Computed values

At the DFT-PBEsol level, Al<sub>2</sub>C<sub>4</sub>TiV<sub>5</sub> in P3m1 shows a bulk modulus of 203 GPa.
At the DFT-PBEsol level, Al2BiSbO8 in Immm shows a bulk modulus of 196 GPa.
According to optPBE-vdW, MgPtRhSc in F-43m has a bulk modulus of 131 GPa.
At the DFT-HSE06 level, NiPSc<sub>2</sub> in Amm2 shows a bulk modulus of 118 GPa.